formula	space group	case	experimental value	method	result
rhombohedral GaIn<sub>4</sub>P<sub>5</sub>	#160	-	-	SevenNet-0+D3(BJ) (machine-learned potential)	bulk modulus 65 GPa
zinc-blende CdSe	#216	-	band gap = 1.67 eV (zincblende)	HSE06	calculated widest gap near the Fermi level 1.568 eV; calculated gap between filled and empty levels 1.568 eV
In<sub>2</sub>S<sub>4</sub>Zn	-	Al<sub>Zn</sub> defect in a sheet, biaxial ε<sub>∥</sub> = +1.2%, doping level 1 in 4	-	PBE+D3(BJ)	lattice constant a 3.962 Å; height between the outermost atoms 9.356 Å; mean distance from the doped site to its 3 nearest neighbours 2.289 Å; change in area per atom 0.000 %
WNbGeSi3	Pm	-	-	PET-MAD-S 1.6 (machine-learned potential)	bulk modulus 172 GPa